Compound, System, Theory, Remark, ²⁵Mg isotropic hyperfine coupling constant [MHz], Dipolar hyperfine constant b(²⁵Mg) with A∥ = a + 2b [MHz]
MgO, "Mg monovacancy, charge -1, spin 1/2, about C4v symmetry, nucleus: Mg with 6 O at 2.01 to 2.22 Å, 2.22 Å from the atom with the most spin", r2SCAN on HSE06 geometries, "HSE06, which gave the structure, may spread the hole too far; the isotropic part lacks core polarization", 4.09, -0.64